## reduced-density amorphous InGaZnO₄ (ρ = 4.75 g cm⁻³), O atom (bonded to 1 In and 2 Ga; 3.07 Å from the defect) at interstitial H (charge +1; as a hydroxyl; nearest metals Ga at 2.4 Å, In at 2.7 Å, Ga at 3.3 Å, Zn at 3.5 Å and Ga at 3.7 Å)
HSE06 on r2SCAN geometries results
remark: such values missed their lab check; a learned potential made the glass
¹⁷O QCC (C_Q): 5.32 MHz